At the PET-OMAD-S (machine-learned potential) level, Nb4C3N2 (C2/m) shows a cell volume per atom of 11.6 Å3/atom. At the DFT-PBEsol level, the NiPtSi2(100) surface (Pmn21) (t_film = 3.5 Å) shows a N(E) within ~0.2 eV of E_F of 0.654 states/eV per atom. At the r2SCAN+rVV10 level, a two-dimensional crystal of alpha-arsenic triselenide (1-layer slab) shows an electron affinity χ of 3.64 eV. At the DFT-PBEsol level, a neutral nitrogen monovacancy (next to 2 Sc and 4 Y) in InSc2Y2N5 (C2/m) (30-atom supercell, referenced to the pure elements) shows a ΔE_f of 3.82 eV.